{"formula": "fivefold site on the (01-12) surface of GaF3", "case": "reaction Ga* + F* + SiI4(g) → GaI* + SiFI3(g) at a top Ga atom (originally bonded to 5 F), surface area of 2.01 nm² per cell", "xc": "rev-vdW-DF2//r2SCAN+rVV10", "remark": "not checked against measurements; a state may be metastable", "reaction energy of ligand uptake [eV]": -0.90}
{"formula": "bare Mo(110)", "case": "reaction [C4H9S]* + Mo(C6H6)2 → [C4H9S]Mo(C6H6)* + C6H6 at a full inhibitor layer of butanethiol (bound by BuSH → C4H9S* + ½ H2; 5.9 per nm²), less one molecule per cell,, 1.54 nm² cell, gas at 10 Pa", "xc": "transition-state theory on rev-vdW-DF2//r2SCAN+rVV10", "remark": "not checked against measurements; a structure isn't fully relaxed; from a constrained structure, not a true saddle; its electronic state is in doubt; the final products' energy is unknown; with estimated vibrations", "log10 of the net rate per site in s⁻¹ at 150 °C, for this reaction in the absence of competing ones": -58.8, "log10 of the net rate per site in s⁻¹ at 250 °C, for this reaction in the absence of competing ones": -47.7, "log10 of the net rate per site in s⁻¹ at 350 °C, for this reaction in the absence of competing ones": -40.2}
{"formula": "wurtzite GaN", "case": "defect pair of As on the N site and a vacancy on the N sublattice (As_N–V_N), charge 0, spin 1/2, about Cs symmetry, nucleus: Ga with 4 N at 1.92 to 1.94 Å, 6.19 Å from the atom with the most spin", "xc": "HSE06", "CQ(⁶⁹Ga) [MHz]": 3.62, "quadrupole asymmetry parameter": 0.14, "Voronoi spin population of the atom [electrons]": 0.010, "s-projected spin magnetization within the atom's PAW sphere [electrons]": 0.003, "Np↑ − Np↓ in the atom's PAW sphere [electrons]": 0.007, "d-orbital spin population in the atom's PAW sphere [electrons]": 0.002}
{"formula": "gaseous OsOF4", "case": "name: tetrafluorooxoosmium", "xc": "ωB97M-V without VV10//ωB97X-D3(BJ)", "remark": "not checked against measurements", "orientationally averaged static electronic polarizability [Å3]": 6.58}